DFT results

Task: estimate the r2SCAN+rVV10//rev-vdW-DF2 result for the reaction Cu(P(CH3)3)(acac)* → Cu(P(CH3)3)* + acac* on Cu(111) (acac: acetylacetonate) (remark: this method puts whole depositions too far uphill).
Answer: reaction energy relative to isolated adsorbed species, without coadsorbate interactions 0.28 eV

Task: estimate the r2SCAN+rVV10//rev-vdW-DF2 result for BF_ads → B_ads + F_ads on the (211) surface of iridium (remark: not checked against measurements).
Answer: reaction energy relative to isolated adsorbed species, without coadsorbate interactions 0.82 eV

Task: estimate the r2SCAN+rVV10//rev-vdW-DF2 result for Mo(NH)(CO)* → Mo(NH)* + CO* on the Mo/N-terminated β-Mo2N(001) surface (remark: this method puts whole depositions too far uphill; the program warned about an electronic state).
Answer: reaction energy relative to isolated adsorbed species, without coadsorbate interactions 0.68 eV

Task: estimate the r2SCAN+rVV10//rev-vdW-DF2 result for the elementary step N(CH3)3* → CH3N(CH2)CH3* + H* at the Al/Rh-terminated (110) surface of RhAl (remark: not checked against measurements).
Answer: reaction energy relative to isolated adsorbed species, without coadsorbate interactions -0.11 eV

Task: estimate the optB88-vdW//rev-vdW-DF2 result for CNH(a) → NH(a) + C(a), CoSi2(111), Si termination (remark: not checked against measurements; the surface itself rearranges).
Answer: reaction energy relative to isolated adsorbed species, without coadsorbate interactions 0.91 eV

Q: What does rev-vdW-DF2 give for AlH(CH3)2* → AlH(CH3)* + CH3* on Al/Ir-terminated IrAl(110) (remark: this method puts whole depositions too far uphill; a bond is so stretched that an adsorbate may be little more than its pieces)?
A: The reaction energy relative to isolated adsorbed species, without coadsorbate interactions is -0.35 eV.

Task: estimate the RPBE//rev-vdW-DF2 result for MoO(CH3)F3* dissociation into MoOF3* and CH3* on Mo(110) (remark: this method puts whole depositions too far uphill).
Answer: reaction energy relative to isolated adsorbed species, without coadsorbate interactions -0.87 eV

Q: What does optB88-vdW//r2SCAN+rVV10 give for the reaction GeH4 → GeH3* + H* on (2×1)-reconstructed Si0.5Ge0.5(100) with each dimer atom capped by one Cl (1.22 nm² supercell) (remark: not checked against measurements; one random arrangement of the alloy)?
A: The reaction energy from the separated reactants to the adsorbed products is 0.30 eV.

Q: What does r2SCAN+rVV10 give for the reaction O-InMe2* + O3 → O-InMe(CH2-OOOH)* (oxidant's insertion; following O-H* + InMe3 → O-InMe2* + CH4; the grafted In is bonded to one O and one OH of the surface) on α-cristobalite SiO2(101) with 4.9 single silanols per nm² (1.63 nm² cell) (remark: not checked against measurements)?
A: The product energy referenced to the separated reactants is -2.03 eV and the E(product, best site found) − E(separated reactants) is -2.36 eV.

Q: What does RPBE//rev-vdW-DF2 give for the surface reaction acac(ads) → CH3C(O)CHC(CH2)O(ads) + H(ads) on Ni(111) (acac: acetylacetonate) (remark: not checked against measurements)?
A: The reaction energy relative to isolated adsorbed species, without coadsorbate interactions is 0.05 eV.

Q: What does RPBE//rev-vdW-DF2 give for C2H2* → 2 CH* on Al/Co-terminated CoAl(110) (remark: not checked against measurements)?
A: The reaction energy relative to isolated adsorbed species, without coadsorbate interactions is 0.26 eV.

Task: estimate the HSE06-D3(BJ)//r2SCAN+rVV10 result for the reaction Br* + H* → HBr(g) (recombinative desorption) at the two atoms of one dimer (Si-Br and Si-H) on otherwise bare Si(001)-(2×1) (2.36 nm² surface cell) (remark: not checked against measurements).
Answer: energy of reaction to the separated products 2.97 eV